1. B1 AlN, H interstitial defect (H<sub>i</sub>): r2SCAN with HSE06 band edges charge-state transition level (+/-) referenced to the VBM 4.12 eV, charge-state transition level (+/-) under the CBM 1.93 eV
2. rhombohedral Al<sub>4</sub>C<sub>3</sub>, H interstitial defect (H<sub>i</sub>): r2SCAN with HSE06 band edges charge-state transition level (+/-) referenced to the VBM 1.45 eV, charge-state transition level (+/-) under the CBM 0.71 eV
3. Mg2NF [I41/amd], F vacancy: DFT-HSE06 charge-state transition level (+/0) referenced to the VBM 2.23 eV, charge-state transition level (+/0) under the CBM 1.37 eV, charge-state transition level (0/-) referenced to the VBM 3.03 eV, charge-state transition level (0/-) under the CBM 0.57 eV
4. 4H-SiC [P6<sub>3</sub>mc, #186], H–C complex (H<sub>i</sub>–C<sub>Si</sub>): DFT-HSE06 charge-state transition level (+/0) referenced to the VBM 1.50 eV, charge-state transition level (+/0) under the CBM 1.64 eV, charge-state transition level (0/-) referenced to the VBM 2.62 eV, charge-state transition level (0/-) under the CBM 0.52 eV
5. monoclinic Ga<sub>2</sub>O<sub>3</sub>, Li–Fe complex (Li<sub>i</sub>–Fe<sub>Ga</sub>): DFT-HSE06 charge-state transition level (2+/+) referenced to the VBM 0.32 eV, charge-state transition level (2+/+) under the CBM 3.86 eV, charge-state transition level (+/0) referenced to the VBM 3.11 eV, charge-state transition level (+/0) under the CBM 1.08 eV
6. Ba<sub>2</sub>ZnBi<sub>2</sub> [Ibam, #72], Zn-site Li (LiZn): r2SCAN+rVV10 with HSE06 band edges charge-state transition level (0/-) referenced to the VBM 0.01 eV, charge-state transition level (0/-) under the CBM 0.54 eV
7. RbIO<sub>4</sub> [I4<sub>1</sub>/a, #88], Li interstitial defect (Li<sub>i</sub>): DFT-HSE06 (remark: further charges may be stable) charge-state transition level (+/0) referenced to the VBM 3.75 eV, charge-state transition level (+/0) under the CBM 0.81 eV
8. CdI2-type HfSe<sub>2</sub>, Se-site N (NSe): r2SCAN+rVV10 with HSE06 band edges charge-state transition level (0/-) referenced to the VBM 0.01 eV, charge-state transition level (0/-) under the CBM 1.14 eV